Calculated properties

Within r2SCAN+rVV10, Pca21-phase HfO₂ doped with 6.25% La and 3.12% Ce (cation-site basis) and containing 1.56% compensating O vacancies (O-site basis) (stress-free, one quasi-random Hf29La2CeO63 cell, lowest unconstrained path found for polarization reversal in 32 formula units) (remark: the saddle is unconfirmed) is found to have a V‡ per cation site of 34.00 Å^3 and a calculated bandgap (at the transition state) of 2.40 eV.

An O atom (bonded to 1 In and 3 Zn at 1.95 to 2.13 Å) in non-crystalline In-Zn oxide of metal composition In:Zn = 1:1 (defect-free, quenched sample 4) was studied in HSE06 on r2SCAN geometries (remark: such values missed their lab check; a learned potential made the glass; the sign means little, as η is near 1), where its ¹⁷O QCC (C_Q) equals -2.93 MHz.